Computed values

O-adsorbed Ru(0001) (θ = 5.3 O/nm², initially adsorbate-free surface), 0.76 nm² cell by r²SCAN+rVV10 (remark: from a provisional projection) => initial-state average ICOHP of the back bonds to Ru left unbroken, for surface Ru that gains 1 added O neighbors -1.57 eV, final-state average ICOHP of the unbroken back bonds to Ru of surface Ru atoms having 1 added O neighbours -1.46 eV